Computed values

When strontium iridium niobium oxide (Sr2IrNbO6) (space group C2/m, monoclinic) is calculated with hybrid DFT (HSE06), the calculated energy band gap is 2.7 eV.